formula & space group & system & method & remark & result \\
\hline
NPtV$_3$ & Pm$\bar{3}$m & - & rVV10 & - & density of states within about 0.2 eV of the Fermi level 0.982 states/eV per atom \\
Pb2Cd2SSe3 & R3m & - & DFT-PBEsol & - & volume 24.5 Å³/atom \\
AgCuIn$_4$ & P4/mmm & on the lattice of AuAgIn4 & DFT-PBEsol & - & density of states within about 0.2 eV of the Fermi level 0.382 states/eV per atom \\
CdPbBi2 & I-42d & - & DFT (r2SCAN) & - & volume 39.8 Å³/atom \\
Ti2CrMo3 & R-3m & - & hybrid DFT (HSE06) & - & longitudinal speed of sound in a polycrystal 6.471 km/s; transverse speed of sound in a polycrystal 3.192 km/s; elastic Debye temperature 426.6 K \\
AuLa$_2$ & Pnnm & on the lattice of La2Ir & BEEF-vdW & - & density of states within about 0.4 eV of the Fermi level 1.649 states/eV per atom \\
TeZr$_3$ & Pm$\bar{3}$m & on the lattice of Ti3Te & r²SCAN+SOC & doubtful & mean Fermi velocity 4.375 10⁵ m/s \\
ScGaCO & R-3m & - & DFT (r2SCAN) & - & density 4.929 g/cm³; mean distance to the nearest neighbour 2.053 Å; lattice constant a 3.295 Å; lattice constant c 30.67 Å; mean distance from the Ga site to its 4 nearest neighbours 2.015 Å \\